Formula & Method & Remark & ε$_s$ \\
\hline
amorphous Ti$_{0.72}$Zr$_{0.28}$O$_2$ & r²SCAN & a learned potential made the glass & 26.7 \\
amorphous N$_{0.52}$Si$_{0.48}$ (density 3.041 g/cm³) & r²SCAN & a learned potential made the glass & 9.89 \\
amorphous Zr45Ta32Hf23 oxide & r²SCAN & a learned potential made the glass & 20.7 \\
amorphous Ti$_{0.59}$La$_{0.36}$Hf$_{0.05}$O$_{1.82}$ & r²SCAN & a learned potential made the glass & 26.6 \\
amorphous Zr$_{0.31}$Hf$_{0.28}$Al$_{0.25}$Mg$_{0.16}$O$_x$N$_y$ (N/(N+O) = 0.28) & r²SCAN & a learned potential made the glass & 20.4 \\
amorphous Sb$_{17}$Se$_{59}$Si$_{24}$ & r²SCAN & a learned potential made the glass & 8.26 \\
amorphous Ge$_{36}$Te$_{64}$ & r²SCAN & a learned potential made the glass & 35.7 \\
amorphous Ta88Ti12 oxide & r²SCAN & a learned potential made the glass & 21.1 \\
amorphous Ge$_{16}$Sb$_{28}$Se$_{29}$Te$_{27}$ & r²SCAN & a learned potential made the glass & 33.3 \\
amorphous Al$_{0.36}$La$_{0.36}$Hf$_{0.22}$Ti$_{0.06}$O$_{1.64}$ & r²SCAN & a learned potential made the glass & 17.3 \\
amorphous Hf$_{0.52}$La$_{0.28}$Al$_{0.2}$O$_x$N$_y$ (N/(N+O) = 0.35) & r²SCAN & a learned potential made the glass & 21.6 \\
amorphous Si38Te62 & r²SCAN & a learned potential made the glass & 10.5 \\
amorphous Si–C–H (53 at.% Si, 40 at.% C and 7 at.% H, density 2.543 g/cm³) & r²SCAN & a learned potential made the glass & 12.9 \\
amorphous Ge11Se81Te8 & r²SCAN & a learned potential made the glass & 9.55 \\
amorphous Hf$_{0.54}$Si$_{0.35}$La$_{0.11}$O$_{1.945}$ & r²SCAN & a learned potential made the glass & 13.1 \\
amorphous B$_{0.61}$Y$_{0.39}$O$_{1.5}$ & r²SCAN & a learned potential made the glass & 9.96 \\
amorphous Ge$_{32}$In$_5$Sb$_{12}$Se$_{51}$ & r²SCAN & a learned potential made the glass & 21.5 \\
amorphous Al43Hf29Ti28 oxide & r²SCAN & a learned potential made the glass & 17.6 \\
amorphous B50Zn39Ti11 oxide & r²SCAN & a learned potential made the glass & 9.36 \\
amorphous Sn$_{0.52}$Ga$_{0.28}$In$_{0.2}$O$_{1.76}$ & r²SCAN & a learned potential made the glass & 14.5 \\
amorphous As$_{29}$S$_{23}$Se$_{36}$Si$_{12}$ & r²SCAN & a learned potential made the glass & 7.63 \\
amorphous La$_{0.8}$Al$_{0.2}$O$_{1.5}$ & r²SCAN & a learned potential made the glass & 23.3 \\
amorphous La$_{0.49}$Ti$_{0.23}$Zr$_{0.16}$Sc$_{0.12}$O$_{1.695}$ & r²SCAN & a learned potential made the glass & 25.1 \\
amorphous Si$_{0.77}$B$_{0.23}$O$_x$N$_y$ (N/(N+O) = 0.55) & r²SCAN & a learned potential made the glass & 6.01 \\